* Mn$_{3}$Zn$_{2}$Ge$_{5}$ in #63: DFT-r2SCAN density 6.38 g/cm³, energy above competing phases 129 meV/atom, cohesive energy 3.17 eV/atom, states at Fermi level 0.37 per eV per atom